First-principles data

| Compound | System | Theory | ETS − EIS, with the adsorbed reactant as initial state [eV] | Reverse activation barrier from the separately adsorbed products [eV] | TS energy vs. gas-phase reactant [eV] |
|---|---|---|---|---|---|
| the reaction H2* → 2 H* on Ru(0001) precovered with 2.5 acac per nm² | 1.59 nm² cell, acac: acetylacetonate | RPBE//rev-vdW-DF2 | 0.02 | 0.62 | -0.45 |